Computed values

Bi2Te2BrCl (P3m1) | r2SCAN+rVV10 shifted to the HSE06 gap | calculated onset above band gap: 0.31 eV | onset of direct absorption at 10 per μm: 2.61 eV | direct absorption at 589 nm: 1.1 per μm | efficiency of an ideal solar cell 0.5 μm thick by direct absorption: 20.3 %
InAlSe$_{3}$ (No. 12) | r2SCAN+rVV10 shifted to the HSE06 gap | calculated onset above band gap: 0.21 eV | onset of direct absorption at 10 per μm: 2.35 eV | direct absorption at 589 nm: 3.0 per μm | efficiency of an ideal solar cell 0.5 μm thick by direct absorption: 23.4 %